Calculated properties

the aqueous conversion of [Fe(C2H7NO)(H2O)5]³⁺ (octahedral, sextet, ligand bound by 1 alcohol O, protonated at amine N) to [Fe(C2H8NO)(OH)(H2O)4]³⁺ (octahedral, sextet, ligand bound by 1 alcohol OH, protonated at amine N and coordinated alcohol O), balanced by liquid water; ligand, in any protonation state: ethanolamine by LC-ωPBE-D3(BJ)/SMD//B3LYP-D4 with no outer waters (remark: not checked against measurements) → Gibbs energy change under standard-state conditions at 25 °C 2.9 kJ/mol
reaction Co(Me-amd)2(g) + AlI3(g) → CoAl(s) + 2 CH3CN(g) + 2 HCN(g) + H2(g) + 3/2 I2(g) + 2 CH4(g), Me-amd: N,N'-dimethylacetamidinate by rev-vdW-DF2 (remark: this method missed its lab check, putting depositions too far uphill) → electronic contribution to the reaction energy 4.12 eV, ΔG$_{rxn}$ (200 °C, each gas at 1 bar) -0.72 eV, ΔG$_{rxn}$ (300 °C, each gas at 1 bar) -1.59 eV, ΔG$_{rxn}$ (400 °C, each gas at 1 bar) -2.45 eV
clean (111) surface of copper in comparison with amorphous SiO$_{2}$ bearing 4.1 OH per square nanometer, initial uptake of tetrakis(ethylmethylamido)hafnium after the inhibitor acetylacetone (enol) (100 Pa; a full layer wherever it stays), precursor pressure at the surface 10 Pa by transition-state theory on r2SCAN+rVV10 (no better than guessing on published processes) (remark: this method missed its lab check on sticking probabilities; first steps on ideal surfaces, not a film's selectivity; one patch of a glass that a learned potential made; the limits are for a further step that takes 1 s or no time; the slab has a lower form; this approach missed its lab check on selectivity; uptake on Cu(111) may be too high; uptake on SiO2 may be too high) → lower bound on log10 of the ratio of uptake rates, Cu(111) to SiO$_{2}$, at 150 °C -14.0, lower bound on log10 of the ratio of uptake rates, Cu(111) to SiO$_{2}$, at 250 °C -13.1, lower bound on log10 of the ratio of uptake rates, Cu(111) to SiO$_{2}$, at 350 °C -12.2, upper bound on log10 of the uptake-rate ratio, Cu(111) to SiO$_{2}$, at 150 °C -4.9, upper bound on log10 of the uptake-rate ratio, Cu(111) to SiO$_{2}$, at 250 °C -5.5, upper bound on log10 of the uptake-rate ratio, Cu(111) to SiO$_{2}$, at 350 °C -5.9
MoF$_{2}$(a) → MoF(a) + F(a) on the Mo(110) surface with a preadsorbed iodine density of 6.2 atoms/nm², in-plane cell area 1.12 nm² by harmonic transition-state theory on RPBE//rev-vdW-DF2 (remark: the saddle has no imaginary mode on a rigid slab) → lg(k$_{fwd}$/s⁻¹) at 200 °C 7.3, lg(k$_{fwd}$/s⁻¹) at 300 °C 8.3, lg(k$_{fwd}$/s⁻¹) at 400 °C 9.0, log10 of the backward rate constant in site⁻¹ s⁻¹ at 300 °C and unit coverages 6.9
polar orthorhombic (Pca2_1) HfO$_{2}$, Y on 12.5% of cation sites, Ti on 6.25% of cation sites, compensating O vacancies on 3.12% of O sites, zero stress, one Hf$_{26}$Y$_{4}$Ti$_{2}$O$_{62}$ special quasirandom structure (SQS) by r2SCAN meta-GGA (remark: not checked against measurements; the polar phase is strongly distorted) → cell length a 5.216 Å, b-axis lattice constant 5.081 Å, c-axis lattice parameter 5.094 Å
InGaZnO$_{4}$ in a low-density amorphous state at 5.24 g/cm³, O atom (bonded to 1 In, 1 Ga and 1 Zn; 3.36 Å from the defect) at interstitial H (charge -1; as a hydroxyl; nearest metals Zn at 2.7 Å, In at 2.8 Å, Ga at 2.8 Å, In at 3.0 Å and Zn at 3.1 Å) by LAK on r2SCAN geometries (remark: such values missed their lab check; a learned potential made the glass; metals trap two of the electrons, and in HSE06 such forms are almost never as stable as charge +1; includes a lasting rearrangement of the glass) → ¹⁷O quadrupole coupling constant (C_Q) 5.07 MHz
bond scission of adsorbed HCHO that gives HCO* and H* on ruthenium (10$\bar{1}$5) by harmonic transition-state theory on rev-vdW-DF2 (remark: this method missed its lab check on barriers) → lg(k$_{fwd}$/s⁻¹) at 200 °C 11.8, lg(k$_{fwd}$/s⁻¹) at 300 °C 12.0, lg(k$_{fwd}$/s⁻¹) at 400 °C 12.2, log10 of the backward rate constant in site⁻¹ s⁻¹ at 300 °C and unit coverages 6.5, log10 of the reactive sticking coefficient at 300 °C 0.0
3C-SiC in F-43m, interstitial Al, in the lowest form on its migration path by HSE06 hybrid DFT (remark: not checked against measurements) → relaxation volume ΔV$_{rel}$ of the +3 charge state, Fermi energy at the valence band edge 10.9 Å3, relaxation volume in charge state +3 with the Fermi level at the conduction band minimum 9.7 Å3
H atom loss from gaseous WHF$_{2}$ to form WF$_{2}$ by CCSD(T)//ωB97X-D3(BJ) (remark: not checked against measurements; a ground state's spin is unsure) → bond cleavage energy at 0 K 2.51 eV
monoclinic zirconium dioxide, H interstitial next to a native O interstitial, charge +1, on the O site with 3 Zr at 2.05 to 2.16 Å, atom: O with 1 O at 1.49 Å and 3 Zr at 2.21 to 2.23 Å, bonded to the defect's own O by PBEsol ΔSCF on r2SCAN geometries (remark: such values missed their lab check) → O 1s core-level shift relative to the same site in the perfect crystal 2.76 eV, O 1s core-level shift with respect to the site-averaged pristine bulk value 2.54 eV
bare m-HfO$_{2}$($\bar{1}$11) surface, surface Hf atom (bonded to 7 O, and to O of the adsorbate; 1.5 Å below the adsorbate-free surface's top heavy atom) beside reacted H2O2 (split into HO2 (on Hf) and H (on O)), areal coverage of 0.76 per square nanometer by r2SCAN+rVV10 (remark: other products may be lower) → shortest Hf–O bond length 2.05 Å, longest Hf–O bond 2.26 Å, Hf–O(ads) bond length 2.65 Å
corundum (aluminum oxide), P-for-O substitution, under the most favourable growth conditions for the dopant, Δμ_P = 0 eV and Δμ_O = -4.52 eV relative to the elemental phases by r2SCAN with HSE06 band edges (remark: not checked against measurements) → charge-state +2 formation energy (E$_{F}$ at the VB maximum) 0.34 eV, charge-state +1 formation energy (E$_{F}$ at the VB maximum) 3.11 eV, charge-state 0 formation energy (E$_{F}$ at the VB maximum) 6.67 eV, charge-state -1 formation energy (E$_{F}$ at the VB maximum) 11.27 eV, E$_{form}$ (E$_{F}$ at midgap) 6.67 eV